First-principles data

compound	symmetry	method	result
TiPd5In2	I4/mmm	DFT-r2SCAN	mean Bader basin volume (Ti) 10.0 Å³; mean Bader basin volume (Pd) 17.3 Å³; mean Bader basin volume (In) 15.9 Å³
TaVGe	Pnma	DFT-r2SCAN	mean Bader basin volume (Ta) 15.9 Å³; mean Bader basin volume (V) 11.3 Å³; mean Bader basin volume (Ge) 18.2 Å³
Sr4Th3PuN8	R-3m	DFT-r2SCAN	mean Bader basin volume (Sr) 17.9 Å³; mean Bader basin volume (Th) 19.2 Å³; mean Bader basin volume (Pu) 17.9 Å³; mean Bader basin volume (N) 17.4 Å³
SnHF3	P21/c	r²SCAN+rVV10	mean Bader basin volume (Sn) 22.9 Å³; mean Bader basin volume (H) 0.9 Å³; mean Bader basin volume (F) 15.2 Å³
La2Pd4ZnSn3	P-4m2	DFT-r2SCAN	mean Bader basin volume (La) 23.4 Å³; mean Bader basin volume (Pd) 22.6 Å³; mean Bader basin volume (Zn) 16.2 Å³; mean Bader basin volume (Sn) 22.3 Å³
Ca5AsN5	Pbcm	DFT-r2SCAN	mean Bader basin volume (Ca) 13.1 Å³; mean Bader basin volume (As) 10.0 Å³; mean Bader basin volume (N) 18.5 Å³
Ti2VO5(OH)	P21/c	r²SCAN+U	mean Bader basin volume (Ti) 6.8 Å³; mean Bader basin volume (V) 8.0 Å³; mean Bader basin volume (O) 12.4 Å³; mean Bader basin volume (H) 1.6 Å³
Ba3HfNb4O15	P4bm	DFT-r2SCAN	mean Bader basin volume (Ba) 22.7 Å³; mean Bader basin volume (Hf) 9.8 Å³; mean Bader basin volume (Nb) 9.1 Å³; mean Bader basin volume (O) 14.1 Å³
BaHfRuO6	P312	DFT-r2SCAN	mean Bader basin volume (Ba) 25.9 Å³; mean Bader basin volume (Hf) 10.2 Å³; mean Bader basin volume (Ru) 9.4 Å³; mean Bader basin volume (O) 15.9 Å³
C4H3O2N2I	P21	r²SCAN+rVV10	mean Bader basin volume (C) 7.2 Å³; mean Bader basin volume (H) 3.7 Å³; mean Bader basin volume (O) 16.8 Å³; mean Bader basin volume (N) 13.0 Å³; mean Bader basin volume (I) 48.1 Å³
FePd8Au3	P-1	DFT-r2SCAN	mean Bader basin volume (Fe) 10.9 Å³; mean Bader basin volume (Pd) 15.3 Å³; mean Bader basin volume (Au) 17.2 Å³
Nb5VRu4	P4/mmm	DFT-r2SCAN	mean Bader basin volume (Nb) 14.2 Å³; mean Bader basin volume (V) 12.3 Å³; mean Bader basin volume (Ru) 18.5 Å³